Ba4CuZn [P4/mmm], (101) surface, 11.5 Å film by r2SCAN+rVV10+SOC -> work function 2.52 eV
Ag11AuSn4 [Pm], close pair by r²SCAN -> shortest distance between the two Au atoms 3.114 Å